Calculated properties

AlSCl, neutral missing Al atom (VAl) in a sheet, supercell of 36 atoms / LDA (remark: doubtful) / IP: 7.72 eV
TlCl [Fm-3m], (001) surface, 12.7 Å film / PBEsol / IP: 5.41 eV